First-principles data

crystal	space group	system	method	remark	result
SnPb3	I-42d	-	PBEsol+SOC	-	formation enthalpy 0.08 eV atom⁻¹
RbNaMg2P2	P4mm	Sr_Rb, 1-in-8 replacement	r²SCAN+D3(BJ)-ATM	doubtful	net magnetic moment of the simulation cell (spin only) 0.498 μ_B; maximum local spin moment 0.024 μ_B
RuPS	P21/c	(100) surface, 16.0 Å thick film	r2SCAN meta-GGA	-	E_vac − E_VBM 5.31 eV
Hf3Co2Cu	P4/mmm	Cd_Cu, 1-in-4 replacement	r²SCAN+rVV10	-	density of states within about 0.4 eV of the Fermi energy 0.587 states/eV per atom; DOS spin polarization near EF 34.52 %; net magnetic moment of the simulation cell (spin only) 6.426 μ_B; maximum local spin moment 1.518 μ_B
In3Al2N3P2	Cm	-	PET-MAD-S 1.6 (machine-learned potential)	-	formation enthalpy -0.46 eV atom⁻¹
Ga3AlAs4	P3m1	neutral V_Ga (site 1 of 6), cell size N_atoms = 48	r2SCAN meta-GGA	-	average displacement of first-nearest-neighbor atoms away from the defect site -0.132 Å; largest displacement magnitude among host-lattice atoms 0.169 Å
ZrCr2Al4	I4/mmm	(101) surface, 7.9 Å thick film	r2SCAN meta-GGA	-	electron work function 4.58 eV
TiBi	P4/nmm	sheet, 2 layers	WC	-	theoretical band gap 0.00 eV
Fe3Al2	Fdd2	-	MEAM (force field)	-	mean atomic volume 12.6 Å3/atom
In3GaTeSe3	-	freestanding sheet	r2SCAN meta-GGA	-	formation enthalpy -0.59 eV atom⁻¹
Ti2FeCoSb2	I-42d	(110) surface, 6.2 Å film	WC	-	density of states within about 0.2 eV of the Fermi energy 0.751 states/eV per atom; DOS spin polarization near EF -35.46 %; maximum local spin moment 1.701 μ_B
SrMg5S6	C2/m	-	HSE06 hybrid DFT	-	hole effective mass (harmonic mean over directions) 0.513 m_0
W2Si	I4/mcm	Ga_Si, 1-in-8 replacement	DFT (PBEsol)	-	density of states within about 0.4 eV of the Fermi energy 0.600 states/eV per atom
Mg2IrAl3	R-3m	Au_Ir, 1-in-8 replacement	DFT-LDA	doubtful: it includes the strain energy of another functional's geometry	ΔE_sub 1.17 eV
double perovskite La2NiTiO6	-	-	MACE-MPA-0+D3(BJ) (machine-learned potential)	without LO-TO splitting	highest optical phonon frequency at Γ 685 cm^-1
Hf2VN3	P-3m1	(10-10) surface, 10.8 Å film	DFT (PBEsol)	doubtful	surface energy σ 2.61 J/m²
SrMnSi	-	(100)-oriented film, about 10 Å thick, orientation given in the ordered crystal's axes, with calcium in place of the outermost strontium	HSE12	-	density of states within about 0.2 eV of the Fermi energy 0.260 states/eV per atom; DOS spin polarization near EF 22.42 %; maximum local spin moment 3.738 μ_B
NaLiBa2H6	P4/mmm	-	r2SCAN meta-GGA	-	lattice parameter a 4.134 Å; length of lattice vector c 8.203 Å
CoPt	P4/nmm	(001) surface, 14.4 Å film	HSE06 hybrid DFT	doubtful: the cells may be in different spin or electronic states, so their differences needn't come from the stated change	net magnetization 1.21 μB/atom
Sc3GaAlN5	Imm2	(010) surface, 4.4 Å thick film	SevenNet-l3i5 (machine-learned potential)	-	surface energy σ 0.87 J/m²
L12 VCo3	-	Ag_Co, 1-in-24 replacement	HSE06 hybrid DFT	-	density of states within about 0.4 eV of the Fermi energy 0.389 states/eV per atom
MnCo2Al	Fm-3m	Fe substituting for Co, 1 in 16	MACE-MPA-0 (machine-learned potential)	-	ΔE_sub 0.35 eV
ZrCuGa	Imm2	neutral Ga vacancy, 24-atom cell	HSE12s	-	density of states within about 0.4 eV of the Fermi energy 0.573 states/eV per atom
Y6Ni6AlGa2	Immm	-	PET-OMat-S (machine-learned potential)	-	incompressibility 89 GPa
AuSn3Te4	R3m	neutral Te_Sn (site 1 of 3), 32-atom supercell, elemental reference states	r²SCAN+SOC	doubtful: it includes the strain energy of another functional's geometry	formation energy E_f 1.11 eV
Au2Al	I41/amd	neutral H_i, 30-atom supercell, Au-rich conditions	MS-B86bl	doubtful: it includes the strain energy of another functional's geometry	formation energy E_f 1.01 eV
Pd2AuZn	Fm-3m	(110) surface, 6.6 Å thick film	DFT (PBEsol)	-	density of states within about 0.2 eV of the Fermi energy 0.304 states/eV per atom
Li2TlI3	P-4m2	-	mBEEF	-	conduction-band effective mass 0.58 m_0
L21 TiCo2Al	-	Y_Ti, 1-in-8 replacement	r2SCAN meta-GGA	-	lattice parameter a 5.848 Å; mean distance between the dopant and its 8 nearest neighbours 2.639 Å; ΔV_atom/V_atom 2.564 %
Ta2TiO6	P42/mnm	neutral Ta vacancy, 36-atom cell	r²SCAN+rVV10	-	density of states within about 0.4 eV of the Fermi energy 0.216 states/eV per atom; DOS spin polarization near EF 46.45 %; net magnetic moment of the simulation cell (spin only) 2.971 μ_B; maximum local spin moment 0.679 μ_B
TiRuP	P-62m	(10-10) surface, 5.4 Å thick film	DFT (PBEsol)	-	electron work function 4.07 eV
LaZrCu	Cmcm	(001) surface, 9.9 Å thick film	BLYP	-	density of states within about 0.2 eV of the Fermi energy 1.181 states/eV per atom